Simulation summary

According to r2SCAN+rVV10, a single Cu adatom on Ag(111) with both in-plane lattice constants reduced by 1.5% has a nearest-neighbour distance to Ag at the preferred adsorption site of 2.52 angstrom, a Δz from the clean surface's topmost atom, at the most stable binding site of 1.88 angstrom, a Bader charge in the most favourable adsorption site of 0.06 e, an abs(ms) of the adatom from Hirshfeld partitioning, lowest-energy adsorption site of 0.00 μ_B and a hcp versus fcc hollow energy difference, hcp minus fcc of 0.008 eV.